First-principles data

Crystal; System; Theory; Remark; Areal density of contacts from the film's Mg to the electrode's Mo [per nm²]; Shortest length of contacts from the film's Mg to the electrode's Mo [Å]; Mean length of contacts from the film's Mg to the electrode's Mo [Å]
short-circuited MoN(0001)/Zn0.67Mg0.33O(0001)/MoN(0001) capacitor with a wurtzite film and Mo-terminated electrodes; 8 cation planes thick, ordered alloy with zigzag chains of the rarer cation, NiAs-type MoN strained to fit the film, single domain, at the interface that the polarization points toward; r2SCAN+rVV10; "not checked against measurements; an interface reacted; the film reconstructed here"; 14.7; 2.79; 3.21